{"compound": "tetragonal LiScHfZrO₆", "space_group": "No. 82", "method": "PBE", "hole mass (harmonic mean over directions) [m_e]": 1.269}
{"compound": "Cu2InGaO4", "space_group": "C2/m", "method": "r²SCAN", "remark": "doubtful", "hole mass (harmonic mean over directions) [m_e]": 2.931}
{"compound": "trigonal In₃GaSe₂S₂", "space_group": "No. 156", "system": "biaxial ε∥ = -1.5%, (0001) plane", "method": "r²SCAN+D3(BJ)", "hole mass (harmonic mean over directions) [m_e]": 0.339}
{"compound": "trigonal ordered MoSe₁.₅Te₀.₅", "space_group": "No. 156", "system": "biaxial ε∥ = -1.2%, (0001) plane", "method": "LDA", "hole mass (harmonic mean over directions) [m_e]": 1.458}
{"compound": "orthorhombic ordered Hf₀.₅Ti₀.₅O₂", "space_group": "No. 18", "system": "biaxial ε∥ = -2%, (001) plane", "method": "PBE", "hole mass (harmonic mean over directions) [m_e]": 1.211, "mean in-plane stress, positive in tension [GPa]": -6.609}
{"compound": "ZrSn3S8", "space_group": "R-3m", "method": "LDA (VWN)", "hole mass (harmonic mean over directions) [m_e]": 0.942}
{"compound": "monoclinic InGaAl₂O₆", "space_group": "No. 8", "system": "biaxial ε∥ = +4.5%, (100) plane", "method": "revPBE", "remark": "doubtful", "hole mass (harmonic mean over directions) [m_e]": 3.051}
{"compound": "Sr2HfZrO6", "space_group": "I4/m", "system": "-0.8% biaxial strain in the (001) plane", "method": "LDA", "remark": "doubtful", "hole mass (harmonic mean over directions) [m_e]": 0.740}
{"compound": "CaSn2CdO4", "space_group": "Pm", "system": "at 3 GPa", "method": "LDA", "remark": "doubtful", "hole mass (harmonic mean over directions) [m_e]": 2.544}
{"compound": "monoclinic ordered SnS₁.₂₅Se₀.₇₅", "space_group": "No. 6", "method": "PBE+D3(BJ)", "hole mass (harmonic mean over directions) [m_e]": 0.589}
{"compound": "trigonal ordered WSe₁.₅Te₀.₅", "space_group": "No. 156", "system": "pressure: 8 GPa", "method": "rev-vdW-DF2", "hole mass (harmonic mean over directions) [m_e]": 0.801}
{"compound": "Cd2Zn2S3Se", "space_group": "P3m1", "method": "PBE+D3(BJ)", "hole mass (harmonic mean over directions) [m_e]": 0.401}
{"compound": "rutile SnO2", "space_group": "P42/mnm", "system": "at 4 GPa", "method": "PBE", "remark": "doubtful: the gap is so narrow that the bands may be inverted", "hole mass (harmonic mean over directions) [m_e]": 1.480}
{"compound": "monoclinic Li₂TaNbO₆", "space_group": "No. 5", "method": "PBEsol", "remark": "doubtful", "hole mass (harmonic mean over directions) [m_e]": 1.433}
{"compound": "rhombohedral Sr₃MgPtO₆", "space_group": "No. 167", "system": "uniaxial strain ∥ [1-100]: -2.4%, transverse dimensions constant", "method": "PBE", "remark": "doubtful", "hole mass (harmonic mean over directions) [m_e]": 1.792}
{"compound": "AlGe2TaO6", "space_group": "Fm-3m", "method": "LDA", "hole mass (harmonic mean over directions) [m_e]": 0.409}
{"compound": "Pb4Se3Te", "space_group": "P4mm", "method": "LDA", "remark": "doubtful: the gap is so narrow that the bands may be inverted", "hole mass (harmonic mean over directions) [m_e]": 0.427}
{"compound": "trigonal ordered ZnS₀.₅Se₀.₅", "space_group": "No. 156", "system": "+1% biaxial (0001) strain at constant perpendicular cell length", "method": "r²SCAN", "hole mass (harmonic mean over directions) [m_e]": 0.376, "energy relative to the unstrained cell [meV/atom]": 2.179, "mean in-plane stress, positive in tension [GPa]": 1.616}
{"compound": "tetragonal CsKSn₂Br₆", "space_group": "No. 123", "method": "PBEsol", "remark": "doubtful: the gap is so narrow that the bands may be inverted", "hole mass (harmonic mean over directions) [m_e]": 0.028}
{"compound": "trigonal ordered Cd₀.₅Zn₀.₅Te", "space_group": "No. 156", "method": "PBEsol", "hole mass (harmonic mean over directions) [m_e]": 0.200}
{"compound": "Cu2ClBr", "space_group": "P3m1", "system": "+1.6% biaxial strain in the (0001) plane, other dimensions held", "method": "PBE", "hole mass (harmonic mean over directions) [m_e]": 0.638, "energy relative to the unstrained cell [meV/atom]": 2.822, "mean in-plane stress, positive in tension [GPa]": 1.433}
{"compound": "cubic NaBaZrBiO₆", "space_group": "No. 216", "system": "biaxial ε∥ = -1.2%, (001) plane", "method": "PBE", "remark": "doubtful", "hole mass (harmonic mean over directions) [m_e]": 1.464}
{"compound": "monoclinic NaP₂BiSe₆", "space_group": "No. 4", "method": "PBE", "hole mass (harmonic mean over directions) [m_e]": 1.286}
{"compound": "HfZrO4", "space_group": "R-3m", "system": "at 6 GPa", "method": "SCAN", "hole mass (harmonic mean over directions) [m_e]": 0.703}
{"compound": "tetragonal Ca₂ZrTiO₆", "space_group": "No. 99", "method": "PBE", "remark": "doubtful", "hole mass (harmonic mean over directions) [m_e]": 1.603}
{"compound": "orthorhombic In₂Ga₂AlN₅", "space_group": "No. 20", "system": "-0.5% strain applied along the [010] axis", "method": "TASK", "hole mass (harmonic mean over directions) [m_e]": 0.424}
{"compound": "half-Heusler TiNiGe", "method": "r²SCAN", "hole mass (harmonic mean over directions) [m_e]": 0.800, "shear modulus (Hill average) [GPa]": 94.38, "Young's modulus (Hill average) [GPa]": 237.2, "elastic constant C11 [GPa]": 271.2, "elastic constant C12 [GPa]": 108.0}
{"compound": "4H-SiC", "system": "+1.5% biaxial (0001) strain at constant perpendicular cell length", "method": "SCAN", "hole mass (harmonic mean over directions) [m_e]": 0.574, "experiment": "unstrained SiC (4H, P63mc): hole mass = 1 m_e (300 K)"}
{"compound": "monoclinic LiNbO₃", "space_group": "No. 12", "system": "uniaxial strain ∥ [100]: +1.6%, transverse dimensions constant", "method": "PBE", "hole mass (harmonic mean over directions) [m_e]": 1.560}
{"compound": "tetragonal Cs₃TaO₈", "space_group": "No. 121", "system": "+3% biaxial (110) strain at constant perpendicular cell length", "method": "r²SCAN", "remark": "doubtful", "hole mass (harmonic mean over directions) [m_e]": 5.049}
{"compound": "trigonal ordered WS₁.₂₅Se₀.₇₅", "space_group": "No. 156", "system": "biaxial ε∥ = -1%, (0001) plane", "method": "AM05", "hole mass (harmonic mean over directions) [m_e]": 0.927}
{"compound": "trigonal W₃MoSe₆Te₂", "space_group": "No. 156", "system": "biaxial ε∥ = +1.5%, (0001) plane", "method": "PBE+D3(BJ)", "hole mass (harmonic mean over directions) [m_e]": 0.840, "energy relative to the unstrained cell [meV/atom]": 5.817, "mean in-plane stress, positive in tension [GPa]": 2.983}